Calculated properties

When rhombohedral Sb<sub>2</sub>STe<sub>2</sub> (R3m) (ε<sub>biax</sub> = -0.5% in the (0001) plane) is calculated with PBE+D3(BJ), the mean atomic volume is 28.3 Å³ per atom.
When triclinic Li<sub>2</sub>Mn<sub>3</sub>O<sub>6</sub> (P-1) is calculated with PBE+U, the mean atomic volume is 10.3 Å³ per atom.